Simulation summary

| compound | symmetry | system | theory | remark | result |
|---|---|---|---|---|---|
| aqueous cleavage of the Si-O bond of SiF2-O in the ring SiF2O(SiH2O)2 (a cluster model of strained SiO2) by acid hydrolysis with H3O⁺ | - | 1 M etchant, 3 more waters treated explicitly, associative channel | LC-ωPBE-D3(BJ)/SMD//B3LYP-D4 | this method missed its lab check; probably too high, as the hydronium must stay beside the bond | free energy of activation ΔG_act (25 °C, max. rise from reactants or any prior minimum) 75.4 kJ/mol; per-bond log10 TST rate (rate in s⁻¹) for 1 M etchant at T = 25 °C -0.4 |
| β-Si3N4(0001) with 6.0 NH2 and 6.0 NH per nm² | - | reaction N-H* + N-Hf(NMe2)3* → (N)2Hf(NMe2)2* + HNMe2 (later ligand exchange; following N-H* + Hf(NMe2)4 → N-Hf(NMe2)3* + HNMe2; the grafted Hf is bonded to one NH and one NH2 of the surface), 1.50 nm² cell | ωB97M-V//r²SCAN+rVV10 | r2SCAN+rVV10 missed its lab check on barriers | reaction barrier 0.73 eV; reverse barrier from the adsorbed products 0.82 eV; effective energy barrier including the desorption step (largest climb from any state to any later state) 0.86 eV |
| ScSi | Cmcm | (001) surface plane, axes: 4.0 × 9.9 × 3.7 Å | r²SCAN+rVV10//rev-vdW-DF2 | not checked against measurements | surface energy per unit area 1.64 J/m² |
| SiCl2 adsorbed on bare monoclinic HfO2(-111) | - | coverage 0.76 per nm², intact | HSE06-D3//r²SCAN+rVV10 | not checked against measurements; a bond of the surface opens | adsorption energy, negative when adsorption is favourable -1.56 eV |
| an isolated pair of neutral Ge and In atoms | - | lowest electronic state found, relative to the separate atoms | scalar-relativistic LDA | not checked against measurements; the basis may hold a barely bound electron too tightly | interaction energy at a separation of 0.45 Å 3214.5 eV |
| substitutional Ti on an Hf site near the amorphous HfO₂/amorphous SiO₂ interface | - | distance to interface 2 = 0.4 Å, in a-HfO₂, O coordination number 7 | HISS | one site in one model; includes a wider rearrangement of the stack; not converged with the cell's size; the same calculation in HSE06 missed its lab check | ε(-1/-3) − E_VBM, a-HfO₂ 5.35 eV |
| Ru(cyclo[C(CHCH3)CHCHCHCH])(EtCp) adsorbed on Al-terminated RuAl(100) | - | - | RPBE//rev-vdW-DF2 | the same calculation in rev-vdW-DF2 missed its lab check; a bond is so stretched that an adsorbate may be little more than its pieces | formation energy (reference species: Ru(s), CH₄(g), H₂(g)) 16.37 eV |
| H/Si(110) (H-capped everywhere but the reacting site) | - | band of the bend of SiH bonded to Ge and two Si (2 modes per cell) at the reacting site after the step SiH2Cl* → SiH* + HCl(g) (at two bonded surface atoms (Ge-SiH2Cl and Ge-H)), A_cell = 1.3 nm² | rev-vdW-DF2 | not checked against measurements; the product may have lower forms | integrated IR absorption intensity per cell, polarised along the surface normal 1.8 km/mol |
| amorphous oxide with a metal composition of In:Ga:Zn = 1:1:2 | - | In atom (neighbours O at 2.08, 2.09, 2.14, 2.22 and 2.23 Å; nearest metal Zn at 3.04 Å; 4.62 Å from the defect) at an O vacancy holding two H (charge +1; as H2; the missing O was bonded to 2 In and 2 Zn; nearest metals In at 2.1 Å, Zn at 2.3 Å, In at 2.6 Å, Zn at 3.0 Å and Ga at 3.4 Å) | DFT-r2SCAN | not checked against measurements; a learned potential made the glass; it may ionize in a larger cell; this method's Ga and In couplings were 30 to 70% too small in two measured radicals; the isotropic part lacks core polarization; this form is never the stable one in HSE06 | isotropic hyperfine constant A_iso of ¹¹⁵In 116 MHz; weakest principal hyperfine coupling to the indium-115 nucleus 115 MHz; intermediate-magnitude principal value of the ¹¹⁵In hyperfine tensor 116 MHz; A_max(¹¹⁵In) (hyperfine principal value of largest magnitude) 117 MHz |
| InGaZnO₄ (amorphous, quench rate = 270 K/ps) | - | O atom (bonded to 1 In, 2 Ga and 1 Zn; 3.73 Å from the defect) at interstitial H (charge +1; as a hydroxyl; nearest metals Ga at 2.3 Å, Zn at 2.5 Å, Zn at 2.6 Å, Ga at 2.6 Å and Zn at 2.8 Å) | HSE06 on r²SCAN geometries | such values missed their lab check; a learned potential made the glass; includes a lasting rearrangement of the glass | C_Q(¹⁷O) 3.83 MHz |
| O-vacancy defect in a-In-Ga-Zn-O of metal composition In:Ga:Zn = 5:1:6 (atomic) | - | simulation cell of 162 atoms, sample ID 2 | DD-PBE0 + transition-state theory with r²SCAN prefactors | a learned potential made the glass; not checked against measurements; corrected for the glass's own relaxation | activation energy of the defect diffusion coefficient, charge +2, 100–400 °C 1.54 eV; log10 D0 (cm²/s), q = +2, 100–400 °C 0.0 |
| polar orthorhombic (Pca21) ZrO2 with V on 12.5% of the cation sites and compensating vacancies on 3.12% of the cation sites | - | stress-free, one quasi-random Zr27V4O64 cell, uniform polarization reversal with oxygen crossing the cation planes, through Pbcm | DFT (LDA) | not checked against measurements | ferroelectric switching energy barrier 112.4 meV per formula unit; ΔE(reversed − initial), same dopant site occupancy 8.3 meV per formula unit; Psp (half the switching charge along c) 77.5 μC/cm2 |